Calculated properties

When the chromium/boron arsenide (001) contact is calculated with r2SCAN with HSE06 band edges (remark: this method failed a lab check: a barrier's change between two contacts on one III–V crystal; this method failed a lab check: a barrier's change between two nitrides or other such compounds on Si or Ge), the n-type Schottky barrier height is 0.92 eV and the p-type Schottky barrier height is 0.84 eV.

We ran r2SCAN+rVV10 with HSE06 band edges on gallium phosphide (110) contacted by Nb<sub>3</sub>Si<sub>2</sub>(110) (remark: this method failed a lab check: a barrier's change between two metals on one substrate) and found that its n-type Schottky barrier height is 1.22 eV and its p-type Schottky barrier height is 0.99 eV.

We ran r2SCAN+rVV10 with HSE06 band edges on Li<sub>2</sub>PdO<sub>2</sub>(001) contacted by titanium disilicide (111) (Fddd) (remark: this method failed a lab check: a barrier's change between two metals on one substrate) and found that its n-type Schottky barrier height is 0.85 eV and its p-type Schottky barrier height is 2.40 eV.

We ran r2SCAN+rVV10 with HSE06 band edges on Cmcm ZrGe2(021) on P4/nmm LaOF(100) (remark: this method failed a lab check: a barrier's change between two metals on one substrate) and found that its n-type Schottky barrier height is 3.22 eV and its p-type Schottky barrier height is 3.17 eV.

We ran r2SCAN+rVV10 with HSE06 band edges on yttrium oxyfluoride (0001) contacted by diiridium phosphide (111) (remark: this method failed a lab check: a barrier's change between two metals on one substrate) and found that its n-type Schottky barrier height is 3.13 eV and its p-type Schottky barrier height is 3.53 eV.

We ran r2SCAN+rVV10 with HSE06 band edges on 1L hafnium diselenide supported on cobalt(0001) (remark: this method failed a lab check: a barrier's change between two contacts, against spectra) and found that its n-type Schottky barrier height is 0.213 eV and its p-type Schottky barrier height is 0.923 eV.

When tetragonal barium titanate (100) contacted by niobium diboride (10-11) is calculated with r2SCAN+rVV10 with HSE06 band edges (remark: this method failed a lab check: a barrier's change between two metals on one substrate), the n-type Schottky barrier height is 0.27 eV and the p-type Schottky barrier height is 3.01 eV.

We ran r2SCAN with HSE06 band edges on the LaZn/3C-SiC(001) contact (remark: this method failed its lab check) and found that its n-type Schottky barrier height is 0.38 eV and its p-type Schottky barrier height is 1.84 eV.

When the tungsten(110)/tungsten trioxide (001) interface is calculated with r2SCAN+rVV10 with HSE06 band edges, the n-type Schottky barrier height is 0.01 eV.

When indium(I) iodide (010) contacted by ZrW<sub>2</sub>(100) is calculated with r2SCAN+rVV10 with HSE06 band edges (remark: this method failed a lab check: a barrier's change between two metals on one substrate), the n-type Schottky barrier height is 0.45 eV and the p-type Schottky barrier height is 0.97 eV.

We ran r2SCAN with HSE06 band edges on the dicobalt silicide/6H-SiC(000-1) contact (remark: this method failed its lab check) and found that its n-type Schottky barrier height is 1.26 eV and its p-type Schottky barrier height is 1.65 eV.

When the pentatungsten trisilicide/c-BN(001) contact is calculated with r2SCAN with HSE06 band edges (remark: this method failed its lab check), the n-type Schottky barrier height is 2.93 eV and the p-type Schottky barrier height is 2.86 eV.

When RhTe on F-terminated diamond(111) is calculated with r2SCAN with HSE06 band edges (remark: this method failed its lab check), the n-type Schottky barrier height is 1.30 eV and the p-type Schottky barrier height is 4.00 eV.

When the Y<sub>5</sub>Si<sub>3</sub>/silicon(001) contact, with O segregated at the interface is calculated with r2SCAN with HSE06 band edges (remark: this method failed its lab check), the n-type Schottky barrier height is 0.16 eV and the p-type Schottky barrier height is 0.96 eV.

We ran r2SCAN+rVV10 with HSE06 band edges on BaMg<sub>2</sub>As<sub>2</sub>(0001) contacted by Mn<sub>2</sub>Au(001) (remark: this method failed a lab check: a barrier's change between two metals on one substrate) and found that its n-type Schottky barrier height is 0.46 eV and its p-type Schottky barrier height is 1.12 eV.

When 1L MoSi<sub>2</sub>N<sub>4</sub> supported on scandium(0001) is calculated with r2SCAN+rVV10 with HSE06 band edges (remark: this method failed a lab check: a barrier's change between two contacts, against spectra), the n-type Schottky barrier height is -0.118 eV and the p-type Schottky barrier height is 2.495 eV.

When the Nb<sub>3</sub>Ir/6H-SiC(000-1) contact is calculated with r2SCAN with HSE06 band edges (remark: this method failed its lab check), the n-type Schottky barrier height is 1.14 eV and the p-type Schottky barrier height is 1.77 eV.

We ran r2SCAN with HSE06 band edges on the palladium diarsenide/β-Ga<sub>2</sub>O<sub>3</sub>(001) contact (remark: this method failed its lab check) and found that its n-type Schottky barrier height is 1.42 eV and its p-type Schottky barrier height is 2.77 eV.

When substitutional Ir on the Ti site at the C49-TiSi<sub>2</sub>(131)/Si(111) interface (2D concentration of 1.3×10¹⁴ atoms per cm²) is calculated with DFT (r2SCAN) (remark: another sort of site lies lower; an idealized interface; this method failed its lab check), the n-type Schottky barrier height is 0.56 eV and the valence-band Schottky barrier is 0.22 eV.

We ran r2SCAN+rVV10 with HSE06 band edges on Immm Nb3B4(001) on R-3m NaErS2(0001) (remark: this method failed a lab check: a barrier's change between two metals on one substrate; 4f levels left out) and found that its n-type Schottky barrier height is 0.20 eV and its p-type Schottky barrier height is 2.94 eV.

We ran r2SCAN+rVV10 with HSE06 band edges on titanium cobalt antimonide (110) contacted by titanium disilicide (010) (Cmcm) (remark: this method failed a lab check: a barrier's change between two metals on one substrate) and found that its n-type Schottky barrier height is 0.47 eV and its p-type Schottky barrier height is 0.93 eV.

When HfSi2 on AlGaN2(0001) is calculated with r2SCAN with HSE06 band edges (remark: this method failed its lab check), the n-type Schottky barrier height is 0.52 eV and the p-type Schottky barrier height is 3.67 eV.

When germanium selenide (100) contacted by silver(111) is calculated with r2SCAN+rVV10 with HSE06 band edges (remark: this method failed a lab check: a barrier's change between two metals on one substrate), the n-type Schottky barrier height is 0.65 eV and the p-type Schottky barrier height is 0.68 eV.

When yttrium disilicate (110) contacted by hafnium monosilicide (210) is calculated with r2SCAN+rVV10 with HSE06 band edges (remark: this method failed a lab check: a barrier's change between two metals on one substrate), the n-type Schottky barrier height is 2.09 eV and the p-type Schottky barrier height is 4.52 eV.